Computed values

HSE06 predicts that an O vacancy (charge +1; the missing O was bonded to 1 In, 2 Ga and 1 Zn; nearest metals Ga at 1.8 Å, Ga at 1.9 Å, In at 2.7 Å, Zn at 2.9 Å and Zn at 3.7 Å) in low-density amorphous InGaZnO₄ (5.24 g/cm³) (remark: not checked against measurements; a learned potential made the glass) has an energy relative to the mean of the two neighbouring charge states (positive if this form is never stable) of 1.49 eV.